{"formula": "BaP2Pt2Y", "sg": "P-3m1, no. 164", "xc": "DFT-r2SCAN", "electrons per atom (filled shells, P 3p)": 4.0, "band centre from the Fermi level (filled shells, P 3p) [eV]": -3.59}
{"formula": "LiNiO8Rb5Si2", "sg": "C2/c, no. 15", "xc": "r2SCAN+U", "electrons per atom (filled shells, O 2p)": 5.2, "band centre from the valence band top (filled shells, O 2p) [eV]": -2.59}
{"formula": "AgCa2Sb", "sg": "P4/mmm, no. 123", "xc": "r2SCAN+rVV10", "electrons per atom (filled shells, Ag 4d)": 9.9, "band centre from the Fermi level (filled shells, Ag 4d) [eV]": -4.65, "electrons per atom (filled shells, Sb 5s)": 1.8, "band centre from the Fermi level (filled shells, Sb 5s) [eV]": -9.09, "electrons per atom (filled shells, Sb 5p)": 4.8, "band centre from the Fermi level (filled shells, Sb 5p) [eV]": -2.11}
{"formula": "Ag3Cd2O6Pu", "sg": "C2/m, no. 12", "xc": "r2SCAN+U", "electrons per atom (filled shells, Ag 4d)": 9.7, "band centre from the valence band top (filled shells, Ag 4d) [eV]": -2.89, "electrons per atom (filled shells, Cd 4d)": 9.9, "band centre from the valence band top (filled shells, Cd 4d) [eV]": -7.10, "electrons per atom (filled shells, Pu 6d)": 1.6, "band centre from the valence band top (filled shells, Pu 6d) [eV]": -4.18}
{"formula": "CaMgS2", "sg": "Cmcm", "xc": "DFT-r2SCAN", "electrons per atom (filled shells, S 3p)": 5.4, "band centre from the valence band top (filled shells, S 3p) [eV]": -1.72}
{"formula": "Sr2CeOsO6", "sg": "P21/c", "xc": "DFT-r2SCAN", "electrons per atom (filled shells, Ce 5d)": 1.6, "band centre from the valence band top (filled shells, Ce 5d) [eV]": -5.18, "electrons per atom (filled shells, Ce 4f)": 1.0, "band centre from the valence band top (filled shells, Ce 4f) [eV]": -2.81, "electrons per atom (filled shells, Os 5d)": 5.5, "band centre from the valence band top (filled shells, Os 5d) [eV]": -4.31}
{"formula": "Br3ClSc2", "sg": "C2/m, no. 12", "xc": "r2SCAN+rVV10", "electrons per atom (filled shells, Sc 3d)": 1.7, "band centre from the valence band top (filled shells, Sc 3d) [eV]": -2.82, "electrons per atom (filled shells, Br 4p)": 5.4, "band centre from the valence band top (filled shells, Br 4p) [eV]": -5.00, "electrons per atom (filled shells, Cl 3p)": 5.5, "band centre from the valence band top (filled shells, Cl 3p) [eV]": -5.68}
{"formula": "F8HgK6", "sg": "R-3, no. 148", "xc": "DFT-r2SCAN", "electrons per atom (filled shells, K 3p)": 6.0, "band centre from the valence band top (filled shells, K 3p) [eV]": -10.41, "electrons per atom (filled shells, Hg 5d)": 9.9, "band centre from the valence band top (filled shells, Hg 5d) [eV]": -3.73, "electrons per atom (filled shells, F 2p)": 5.8, "band centre from the valence band top (filled shells, F 2p) [eV]": -1.16}
{"formula": "PdSb3Sr2", "sg": "Pmm2, no. 25", "xc": "r2SCAN+rVV10", "electrons per atom (filled shells, Pd 4d)": 9.5, "band centre from the Fermi level (filled shells, Pd 4d) [eV]": -2.92, "electrons per atom (filled shells, Sb 5s)": 1.8, "band centre from the Fermi level (filled shells, Sb 5s) [eV]": -9.23, "electrons per atom (filled shells, Sb 5p)": 3.9, "band centre from the Fermi level (filled shells, Sb 5p) [eV]": -2.63}
{"formula": "SrCaPtAu", "sg": "F-43m", "xc": "DFT-r2SCAN", "electrons per atom (filled shells, Pt 5d)": 9.5, "band centre from the Fermi level (filled shells, Pt 5d) [eV]": -2.68, "electrons per atom (filled shells, Au 5d)": 9.9, "band centre from the Fermi level (filled shells, Au 5d) [eV]": -4.85}
{"formula": "C10H18O4Pb", "sg": "P-1", "xc": "r2SCAN+rVV10", "electrons per atom (filled shells, Pb 6s)": 1.9, "band centre from the valence band top (filled shells, Pb 6s) [eV]": -4.95, "electrons per atom (filled shells, Pb 6p)": 0.9, "band centre from the valence band top (filled shells, Pb 6p) [eV]": -3.21, "electrons per atom (filled shells, H 1s)": 0.7, "band centre from the valence band top (filled shells, H 1s) [eV]": -4.61}
{"formula": "O12Ru3Tl2U", "sg": "P1, no. 1", "xc": "DFT-r2SCAN", "electrons per atom (filled shells, Tl 6s)": 1.7, "band centre from the Fermi level (filled shells, Tl 6s) [eV]": -3.67, "electrons per atom (filled shells, Tl 6p)": 0.5, "band centre from the Fermi level (filled shells, Tl 6p) [eV]": -3.18, "electrons per atom (filled shells, U 6d)": 1.7, "band centre from the Fermi level (filled shells, U 6d) [eV]": -4.08}